DFT results

## V6CN (C2/c)
r2SCAN meta-GGA results
bulk modulus: 236 GPa